{"formula": "RhPtPb4", "sg": "I422", "xc": "PET-OMat-S (machine-learned potential)", "volume per atom [Å^3/atom]": 23.7}
{"formula": "InGa₂As₂Sb", "sg": "P3m1", "case": "(11-20)-oriented surface, 4.3 Å thick film", "xc": "r2SCAN+D3(BJ)", "VBM depth below vacuum [eV]": 5.34}
{"formula": "Ni₂Ga₃", "sg": "P-3m1", "xc": "DFT-PBE", "DOS within ~0.2 eV of EF [states/eV per atom]": 0.290}
{"formula": "NaLaHfZrO₆", "sg": "I-4", "xc": "DFT-PBE", "remark": "doubtful: the cell and its end members may not have kept one structure", "ΔH_mix relative to NaLaHf₂O₆ (I-42m) and NaLaZr₂O₆ (I-42m) [meV per atom]": 0.217}